Computed values

With r²SCAN+rVV10, we obtain for Y3In3HfTe8 in R-3m a formation energy of -1.09 eV/atom.